Simulation summary

Crystal  Symmetry  Case  measured  Theory  Calculated band gap [eV]
MnFeW2Si4  Pmc2_1, No. 26  (2+2) SL  -  DFT-PBEsol  0.00
Sc2AlN3  Immm, No. 71  -  -  DFT-PBEsol  0.44
WSSe  -  sheet, two layers, parallel, S over a hollow  -  DFT-PBE  0.96
CdSc2Se4  -  2D slab  -  HSE03  1.87
Sb2Se2Te  -  2D slab, bilayer, 0° twist, Se atop Se  -  DFT-HSE06  0.54
Ga2AsP  P-4m2  -  GaP0.5As0.5 (alloy, F-43m): band gap 2.05 eV  GW (G0W0@PBE)  1.55
ordered TiTa0.5Nb0.5Ru2  P4/mmm, No. 123  (1+1) SL  -  DFT-PBEsol  0.00
ordered Zn0.25Cd0.25Hg0.5S  P3m1, No. 156  (1+1) SL  -  optB86b-vdW  0.28